{"compound": "Ba3Hf2SnO9", "space_group": "No. 164", "method": "r2SCAN", "electronic permittivity by r2SCAN": 4.25}
{"compound": "Rh2O3", "space_group": "C2/m", "method": "r2SCAN", "electronic permittivity by r2SCAN": 10.13}